Simulation summary

crystal; symmetry; system; functional; remark; result
FeW3Co2Ni2; Cmm2; -; DFT-PBEsol; -; net magnetization 0.26 Bohr magnetons per atom
ordered NiGe0.5Si0.5; Pmn21, #31; (010)-oriented surface, 10.7 Å thick film; DFT-PBE; -; work function 4.64 eV
InAlTe2; -; sheet; DFT-PBE; doubtful; VBM depth below vacuum 4.96 eV
Sn4S3O5; P1; -; DFT-PBE; doubtful: the gap is so narrow that the bands may be inverted; average electron effective mass 0.36 mₑ
MoSi4C5; P3m1; neutral C vacancy (site 4 of 5), 40-atom cell; DFT (r2SCAN); -; "mean radial displacement of the defect's first coordination shell (positive outward) 0.204 angstrom; largest displacement of a host atom 0.653 angstrom"
alpha-FeF3; -; O-for-F substitution, substitution level 1/24; DFT (r2SCAN); not the ground state; ΔE_sub 2.95 eV
TaNbO5; P21/m, #11; (010)-oriented surface, 7.7 Å thick film; HSE06@PBE; -; calculated bandgap 4.35 eV
InSc2N3; Immm, #71; -; DFT (LDA); doubtful: it includes the strain energy of another functional's geometry; heat of formation -1.57 eV/atom